DFT results

With DFT-HSE06, we obtain for AlGaNP (P3m1) (at a pressure of 1.5 GPa) a calculated VBM–CBM gap of 0.00 eV.
With optB88-vdW, we obtain for GeSeH2 (Cm) a calculated VBM–CBM gap of 2.05 eV.
Calculations on Zn2Ti (P-3m1) with WC yield a calculated VBM–CBM gap of 0.00 eV.
Calculations on Ge2In2Te5 (P-3m1) with DFT (LDA) yield a calculated VBM–CBM gap of 0.00 eV.
Calculations on GeSi3C3Sn (Cm) with PBEsol+D3(BJ) yield a calculated VBM–CBM gap of 0.00 eV.
Calculations on Nb3Ru2Mo2 (R-3m) with SG4 yield a calculated VBM–CBM gap of 0.00 eV.
Calculations on ordered Sr0.8Ba0.2S (I4/mmm) (in the unit cell of Sr4PbS5) with DFT-HSE06 yield a calculated VBM–CBM gap of 3.20 eV.
Calculations on Cd2Mg2S3Se (Pmm2) (at 2 GPa) with sX-LDA yield a calculated VBM–CBM gap of 2.44 eV.